Simulation summary

Compound; Space group; Theory; Mean atomic volume [Å³/atom]
InSn3Zr2; C2; r2SCAN meta-GGA; 22.9